Simulation summary

Task: estimate the HSE06 ΔSCF on r2SCAN+rVV10 geometries result for a Si atom (in C3H9O3Si; bonded to 3 O, and to O of the surface) of the adsorbed product of the step O-H* + SiPh(OMe)3 → O-Si(OMe)3* + C6H6 on amorphous SiO2 with 4.1 OH groups/nm² (coverage 0.69 per nm²) (remark: not checked against measurements; one small patch, and a learned potential made the glass; the surface is metastable, as it has a lower form; the product may have lower forms).
Answer: core-level Si 2p3/2 binding-energy shift (relative to Si bonded to 3 O and C in gaseous SiPh(OMe)3) 1.13 eV